| Crystal | System | Method | Remark | Arrhenius activation energy of molecular desorption (250 °C) [eV] | Log10 of the rate constant of molecular desorption in s⁻¹ (150 °C) | Log10 of the rate constant of molecular desorption in s⁻¹ (250 °C) | Log10 of the rate constant of molecular desorption in s⁻¹ (350 °C) |
|---|---|---|---|---|---|---|---|
| amorphous SiO2 surface with an OH density of 4.1 nm⁻² | HfCl4 adsorbed on a full inhibitor layer of tris(dimethylamino)(methyl)silane (bound by SiMe(NMe2)3 + H* → SiC5H15N2* + C2H7N; 1.4 per nm²), less one molecule per cell,, slab cell with a surface area of 1.45 nm² | transition-state theory on ωB97M-V//r²SCAN+rVV10 | not checked against measurements; one patch of a glass that a learned potential made; the slab has a lower form; with estimated vibrations | 1.59 | -0.9 | 2.7 | 5.2 |